With LDA, we obtain for a two-dimensional structure of SnSe (tin selenide) (on the lattice of GeSe) a valence band maximum below the vacuum level of 4.3 eV.
Calculations on a two-dimensional structure of In6Se5S (+2% biaxial strain in its plane) with r²SCAN yield a valence band maximum below the vacuum level of 6.1 eV.
With r²SCAN, we obtain for a two-dimensional structure of GeSb2S2Te2 (remark: doubtful) a valence band maximum below the vacuum level of 6.4 eV.
Calculations on a two-dimensional structure of GeBiSbTe4 with HSE06 (remark: doubtful) yield a valence band maximum below the vacuum level of 4.8 eV.
Calculations on a two-dimensional structure of ZrSn3S8 (+0.75% uniaxial strain in its plane, at right angles to a shortest lattice vector) with PBE yield a valence band maximum below the vacuum level of 6.6 eV.
Calculations on a two-dimensional structure of CdHgBr4 with PBE yield a valence band maximum below the vacuum level of 7.1 eV.
With PBEsol, we obtain for a sheet of WTeSe (+2.25% biaxial strain in its plane) a valence band maximum below the vacuum level of 5.0 eV.
With PBE, we obtain for a sheet of NbSeI2 a valence band maximum below the vacuum level of 5.2 eV.
With PBEsol, we obtain for a sheet of SnPt2S2Te3Se (-1.2% uniaxial strain along a shortest lattice vector) (remark: doubtful) a valence band maximum below the vacuum level of 5.3 eV.
With PBE, we obtain for a two-dimensional structure of In2TeSe (remark: doubtful) a valence band maximum below the vacuum level of 5.4 eV.
With PBE, we obtain for a sheet of Si2AsP (+4% biaxial strain in its plane) (remark: doubtful) a valence band maximum below the vacuum level of 5.6 eV.
Calculations on a two-dimensional structure of Zr2SSe3 with r²SCAN yield a valence band maximum below the vacuum level of 6.7 eV.